Computed values

With HSE06 at r²SCAN's lattice, we obtain for a complex of a Pt substitutional and an O interstitial defect in Si (charge -1, Cs symmetry, local vibrational mode: the highest of 2, an asymmetric Si-O-Si stretch) a harmonic vibrational frequency (64-site supercell, single k-point) of 1113 cm^-1.
Calculations on the band of the C-C stretch of CH bonded to two C and Hf (mixed with the bend of CH bonded to two C and Hf; C-C stretch of CH3 bonded to C; the 3rd highest in wavenumber of 3 such; 2 modes per cell) at the reacting site after the step O-H* + Hf(MeCp)2Me(OMe) → O-Hf(MeCp)2(OMe)* + CH4 on (101) surface of α-cristobalite SiO2 with 4.9 Q³ silanols/nm² (cell area 1.6 nm²) with rev-vdW-DF2 (remark: such values missed their lab check in r2SCAN+rVV10; the product may have lower forms) yield an intensity-weighted mean harmonic frequency of 1237 cm^-1.
Calculations on a complex of a C-for-Si substitution and a Mg-for-Si substitution in β-N4Si3 (charge -1, C1 symmetry, local vibrational mode: the 3rd highest of 3 found about its light atoms, mostly of atoms other than the defect's C, in a phonon gap) with r²SCAN (remark: its lab check passed, but had no case like this; further local modes may be missing; may lie within the host's longitudinal optical band) yield a ν_harm of 778 cm^-1 and a harmonic vibrational wavenumber after ¹²C → ¹³C isotopic substitution of the defect's C of 777 cm^-1.
Calculations on a complex of an Al-for-Hf substitution and a H interstitial defect in monoclinic HfO2 (P2_1/c) (charge -2, C1 symmetry, local vibrational mode: the 3rd highest of 3) with HSE06 at r²SCAN's lattice yield a ν_harm of 1012 cm^-1.